DFT results

When rock-salt silver(I) chloride (sheared by +4.5% between the [001] and [110] axes) is calculated with DFT (PBE), the strain-induced change in total energy is 0.910 meV atom⁻¹ and the tangential stress is 0.282 GPa.

We ran DFT-LDA on tetragonal perovskite barium titanium oxide ((110) in-plane biaxial strain of -0.8%) and found that its strain-induced change in total energy is 1.583 meV atom⁻¹ and its average in-plane stress (tensile positive) is -2.660 GPa.

We ran rev-vdW-DF2 on AgPb4O4Cl (P4/n) (-2.25% biaxial strain in the (001) plane, other dimensions held) and found that its strain-induced change in total energy is 5.350 meV atom⁻¹ and its average in-plane stress (tensile positive) is -1.604 GPa.

We ran PET-OMat-S (machine-learned potential) on rhombohedral RuCo3GeSi3 (R3) (+1.6% strain applied along the [11-20] axis) and found that its strain-induced change in total energy is 2.166 meV atom⁻¹ and its uniaxial stress (+ tensile, − compressive) is 3.600 GPa.

We ran CHGNet 0.3.0 (machine-learned potential) on CuSn4 (Ccce) (+2% biaxial strain in the (001) plane) and found that its strain-induced change in total energy is 1.479 meV atom⁻¹ and its average in-plane stress (tensile positive) is 0.471 GPa.

We ran rigid-ion Morse (force field) on rock-salt magnesia (+2.4% biaxial strain parallel to (111), zero out-of-plane strain) and found that its strain-induced change in total energy is 13.04 meV atom⁻¹ and its average in-plane stress (tensile positive) is 8.628 GPa.

We ran MACE-MPA-0 (machine-learned potential) on tetragonal BeSO4 (beryllium sulphate) (I-4) (-3% strain applied along the [110] axis) and found that its strain-induced change in total energy is 1.667 meV atom⁻¹ and its uniaxial stress (+ tensile, − compressive) is -1.377 GPa.

We ran SevenNet-0 (machine-learned potential) on orthorhombic SnWO5 (Pmn2_1) ((001) in-plane biaxial strain of -3%) (remark: doubtful) and found that its strain-induced change in total energy is 26.93 meV atom⁻¹ and its average in-plane stress (tensile positive) is -10.14 GPa.